We ran one-shot HSE06 on r2SCAN+rVV10 orbitals and geometries on an M-phase (P21/c) HfO₂ (010) film with 4 layers of metal ions and vacuum on both sides (no adsorbates) (remark: not checked against measurements; it may have no barrier to the lower form; only metastable; the k-mesh can miss a band edge) and found that its two-surface average ionization energy (IE) is 8.55 eV, its EA (average of both surfaces) is 3.25 eV and its calculated band gap Eg (counting any surface states) is 5.30 eV. When a substrate-free Hf₀.₅Zr₀.₅O₂ film with a thickness of 2 cation layers, cut parallel to the (001) plane of the polar Pca21 crystal (spontaneous polarization along c, Hf/Zr/Hf/Zr plane sequence, 2 H₂O/26 Å² adsorbed on each face, 1 H⁺/26 Å² shifted from the + face to the − face) is calculated with one-shot HSE06 on r2SCAN+rVV10 orbitals and geometries (remark: not checked against measurements; sensitive to the arrangement of H; the k-mesh can miss a band edge), the ionisation potential at the positive polar surface is 6.83 eV, the IP (P⁻ surface) is 7.00 eV, the electron affinity (positive polarization face) is 0.84 eV, the χ (P⁻ surface) is 1.01 eV and the calculated band gap Eg (counting any surface states) is 5.99 eV. We ran r2SCAN+rVV10 on a substrate-free ZrO₂ film with a thickness of 8 cation layers, cut parallel to the (101) plane of the polar Pca21 crystal (Ps along c, 1 × (Cl⁻ on the + face, H⁺ on the − face) adsorbed per cell of area 37 Å²) (remark: not checked against measurements; sensitive to the arrangement of H; the k-mesh can miss a band edge) and found that its ionisation potential at the positive polar surface is 7.21 eV, its IP (P⁻ surface) is 6.06 eV, its electron affinity (positive polarization face) is 3.17 eV, its χ (P⁻ surface) is 2.03 eV and its calculated band gap Eg (counting any surface states) is 4.03 eV. We ran one-shot HSE06 on r2SCAN+rVV10 orbitals and geometries on an unsupported (100) slab of rutile TiO₂ (space group P42/mnm) containing 6 cation layers (2×2 slab, coverage of 1 H₂O per 54 Å² on each face) (remark: not checked against measurements; sensitive to the arrangement of H; the k-mesh can miss a band edge) and found that its two-surface average ionization energy (IE) is 8.29 eV. We ran HSE06 on r2SCAN+rVV10 geometries on a free-standing rock-salt (Fm-3m) MgO(100) slab with 8 cation layers (-2% equibiaxial strain, adsorbate-free) (remark: this method missed its lab check; the k-mesh can miss a band edge) and found that its bulk-referenced ionization potential (average of the two surfaces) is 6.00 eV. We ran one-shot HSE06 on r2SCAN+rVV10 orbitals and geometries on a free-standing (001) nanosheet of β-Ga₂O₃ (C2/m) containing 6 layers of cations (indexed on a 12.2 × 3.0 × 5.8 Å cell, 2×1 cell, with 2 × (O replaced by NH) on each face per 37 Å² cell) (remark: this method missed its lab check; sensitive to the arrangement of H; the k-mesh can miss a band edge) and found that its bulk-referenced ionization potential (average of the two surfaces) is 8.20 eV.